Calculated properties

Q: What does DFT-LDA give for a 6-layer stack of InSe in AbbA BccB CaaC AbbA BccB CaaC stacking (anion positions in capital letters, lowest atomic plane first) (remark: not checked against measurements)?
A: The lattice constant (fixed at the monolayer value) is 3.951 Å, the electrostatic potential difference (vacuum above minus vacuum below) is -48.0 mV and the 2D polarization P_z (+z upward, normal to the layers) is -0.425 pC/m.

Task: estimate the DFT-LDA result for monolayer Ga₂Se₃ in the α-In₂Se₃ structure (ε_biaxial = -4%, optimised from a polar initial guess, 4-coordinated metal side down and 6-coordinated side up) (remark: not checked against measurements).
Answer: lattice parameter 3.586 Å, vertical centre-to-centre distance between the highest and lowest atoms 6.41 Å, height of the middle anion above the metals' mean 0.356 Å, 2D polarization P_z (+z upward, normal to the layers) -11.25 pC/m, electrostatic potential jump across the slab, top minus bottom vacuum -1.270 V and mean in-plane 2D stress (positive if tensile) -6.44 N/m

Task: estimate the DFT-LDA result for bilayer MoSe₂ capped with a single layer of WSe₂ in an AbA BaB AbA arrangement (site order bottom to top, uppercase = anion, coherently strained layers) (remark: not checked against measurements).
Answer: lattice parameter 3.247 Å, electrostatic potential difference (vacuum above minus vacuum below) 44.9 mV and 2D polarization P_z (+z upward, normal to the layers) 0.398 pC/m

Q: What does r²SCAN give for an α-In₂Se₃ monolayer (ε_biaxial = +1%, optimised from a polar initial guess, 4-coordinated metal side down and 6-coordinated side up) (remark: not checked against measurements)?
A: The lattice parameter is 4.093 Å, the vertical centre-to-centre distance between the highest and lowest atoms is 6.69 Å, the height of the middle anion above the metals' mean is 0.420 Å, the 2D polarization P_z (+z upward, normal to the layers) is -11.71 pC/m, the electrostatic potential jump across the slab, top minus bottom vacuum is -1.322 V and the mean in-plane 2D stress (positive if tensile) is 0.98 N/m.

Q: What does r2SCAN+rVV10 give for an antiparallel bilayer of WSe2 sliding from AbA BaB to AbA CbC stacking (anion positions in capital letters, lowest atomic plane first)?
A: The lattice constant (fixed at the monolayer value) is 3.303 Å.

Q: What does rev-vdW-DF2 give for an untwisted (0°) bilayer of SnSe₂ atop HfSe₂ under in-plane interlayer translation from AbC AbC to AbC BcA (site order bottom to top, uppercase = anion, coherently strained layers) (remark: not checked against measurements)?
A: The lattice parameter is 3.783 Å, the shift in the vacuum electrostatic potential step, Δ(V_above − V_below) is -40.9 mV and the switchable 2D polarisation (half the magnitude of the change in vertical dipole per unit area) is 0.181 pC/m.

Task: estimate the r2SCAN+rVV10 result for a 5-layer stack of GaS in AbbA BccB AbbA BccB AbbA stacking (anion positions in capital letters, lowest atomic plane first).
Answer: lattice constant (fixed at the monolayer value) 3.576 Å

Task: estimate the rev-vdW-DF2 result for a 4-layer stack of MoS2 in AbA BaB AcA CaC stacking (sites lettered from the bottom, anions in capitals) (remark: not checked against measurements).
Answer: lattice constant (fixed at the monolayer value) 3.163 Å, interlayer binding energy per unit area per interface 22.73 meV/Å^2, electrostatic potential difference (vacuum above minus vacuum below) -63.1 mV and 2D polarization P_z (+z upward, normal to the layers) -0.559 pC/m

Q: What does DFT-LDA give for an untwisted (0°) bilayer of PtSe₂ atop HfSe₂ under in-plane interlayer translation from AbC AbC to AbC BcA (site order bottom to top, uppercase = anion, coherently strained layers) (remark: not checked against measurements)?
A: The lattice parameter is 3.676 Å, the shift in the vacuum electrostatic potential step, Δ(V_above − V_below) is 72.1 mV, the switchable 2D polarisation (half the magnitude of the change in vertical dipole per unit area) is 0.319 pC/m, the sliding barrier (out of AbC AbC stacking) is 50.19 meV per unit cell, the sliding barrier per area (out of AbC AbC stacking) is 4.287 meV/Å² and the sliding barrier (out of AbC BcA stacking) is 4.40 meV per unit cell.

Q: What does DFT-LDA give for few-layer GaSe (3 layers, stacking order AbbA-BccB-CaaC) (anion positions in capital letters, lowest atomic plane first) (remark: not checked against measurements)?
A: The lattice constant (fixed at the monolayer value) is 3.706 Å, the electrostatic potential difference (vacuum above minus vacuum below) is -60.9 mV and the 2D polarization P_z (+z upward, normal to the layers) is -0.539 pC/m.

Task: estimate the r2SCAN+rVV10 result for parallel bilayer BN on the sliding pathway with initial state Ab Bc and final state Ab Ca (with -2% biaxial strain applied, stacking notation starts at the bottom, capitals mark anions) (remark: not checked against measurements).
Answer: a (constrained to the lattice constant of an identically strained monolayer) 2.448 Å, shift in the vacuum electrostatic potential step, Δ(V_above − V_below) -208.4 mV, switchable 2D polarisation (half the magnitude of the change in vertical dipole per unit area) 0.923 pC/m, interlayer binding energy E_b 20.32 meV/Å^2, interlayer slip barrier 4.16 meV per unit cell and interlayer sliding barrier per unit area 0.801 meV/Å^2

Task: estimate the DFT-LDA result for a 5-layer stack of WS2 in AbA CaC AbA BaB AbA stacking (anion positions in capital letters, lowest atomic plane first) (remark: not checked against measurements).
Answer: lattice constant (fixed at the monolayer value) 3.131 Å, electrostatic potential difference (vacuum above minus vacuum below) 0.8 mV and 2D polarization P_z (+z upward, normal to the layers) 0.007 pC/m

Task: estimate the rev-vdW-DF2 result for a bilayer of WSSe (S-W-Se from the bottom) on MoSSe (Se-Mo-S from the bottom) sliding from AbA BcB to AbA CaC stacking (site order bottom to top, uppercase = anion, coherently strained layers) (remark: not checked against measurements).
Answer: lattice parameter 3.231 Å, shift in the vacuum electrostatic potential step, Δ(V_above − V_below) 148.3 mV and switchable 2D polarisation (half the magnitude of the change in vertical dipole per unit area) 0.657 pC/m

Q: What does r2SCAN+rVV10 give for a bilayer of PtSSe (S-Pt-Se from the bottom) on H-MoTe2 sliding from AbA BcA to AbA CaB stacking (site order bottom to top, uppercase = anion, coherently strained layers) (remark: not checked against measurements)?
A: The lattice parameter is 3.571 Å, the biaxial strain of the H-MoTe2 layer is 0.99 %, the biaxial strain of the PtSSe (S-Pt-Se from the bottom) layer is -0.98 %, the magnitude of the electrostatic potential step across a lone PtSSe layer on this lattice is 0.736 V, the shift in the vacuum electrostatic potential step, Δ(V_above − V_below) is 174.7 mV and the switchable 2D polarisation (half the magnitude of the change in vertical dipole per unit area) is 0.773 pC/m.

Q: What does rev-vdW-DF2 give for a 4-layer stack of H-MoTe2 in AbA BcB AbA BaB stacking (anion positions in capital letters, lowest atomic plane first) (remark: not checked against measurements)?
A: The lattice constant (fixed at the monolayer value) is 3.523 Å, the interlayer binding energy per unit area per interface is 23.21 meV/Å^2, the electrostatic potential difference (vacuum above minus vacuum below) is -0.3 mV and the 2D polarization P_z (+z upward, normal to the layers) is -0.003 pC/m.

Task: estimate the DFT-LDA result for R-stacked bilayer MoSe₂ sliding from the AbA BcB to the AbA CaC configuration (with +1% biaxial strain applied, stacking notation starts at the bottom, capitals mark anions) (remark: not checked against measurements).
Answer: a (constrained to the lattice constant of an identically strained monolayer) 3.277 Å, shift in the vacuum electrostatic potential step, Δ(V_above − V_below) 149.7 mV, switchable 2D polarisation (half the magnitude of the change in vertical dipole per unit area) 0.663 pC/m, interlayer slip barrier 21.60 meV per unit cell, interlayer sliding barrier per unit area 2.323 meV/Å^2 and max. interlayer shear stress 629 MPa